Calculated properties

Crystal; Space group; Theory; Mean ε2 of the transitions between bands from 800 to 2500 nm; Mean absorption of a small sphere in water from 700 to 1350 nm [μm² per μm³]; Mean absorption of a small sphere in water from 400 to 700 nm [μm² per μm³]
rhombohedral Bi₈SnSe; R3̄m; r2SCAN+rVV10; 177.0; 0.4; 2.5